First-principles data

Within DFT (PBEsol), an O vacancy in a stack of monoclinic HfO2(010) between TiN(001) electrodes with 3.7 more O per nm² (2.0 Å from the electrode's outer plane at interface 1, at a site bonded to 2 Hf + 1 Ti, 9.4×10¹³ per cm²) (remark: one site in one model; only metastable here; includes a wider rearrangement of the stack; not checked against measurements) is found to have a formation energy at the electrode's Fermi level (against O2 molecules) of 5.40 eV, a scavenging energy to move this site's O into the electrode (negative if favourable) (on an inner site of the electrode's N, which is pushed towards the interface or into it) of 6.00 eV, a scavenging energy to move this site's O into the electrode (negative if favourable) (in a vacancy of N that the electrode already has) of 1.34 eV and an energy to move this site's O to the nearer interface (negative if favourable) of 3.35 eV.